DFT results

According to r²SCAN, ScRhPdGa (space group I-4m2) has a shear modulus μ of 61.6 GPa, an E-modulus of 164 GPa, a negative ratio of transverse to axial strain of 0.33, a volumetric mass density of 8.79 g/cm³, a modulus of hydrostatic compression of 161 GPa and a Ranganathan–Ostoja-Starzewski anisotropy index of 1.1.